First-principles data

At the DFT (r2SCAN) level, an O atom (bonded to 1 In and 2 Zn; 1.62 Å from the defect) at an O vacancy holding two H (charge +2; as one H on metal and a hydroxyl; the missing O was bonded to 1 In, 1 Ga and 1 Zn; nearest metals Ga at 1.8 Å, In at 2.4 Å, Zn at 2.5 Å, Zn at 3.0 Å and Ga at 3.6 Å) in a-InGaZnO₄ (remark: not checked against measurements; a learned potential made the glass; without the cell's charged background, about 0.2 eV higher per unit of positive charge; with the core hole its sign may differ) shows an initial-state O 1s core-level binding energy shift relative to the O average in the defect-free film of 0.40 eV and a ΔEB(O 1s, initial state) with respect to the same site in the defect-free cell of 0.71 eV.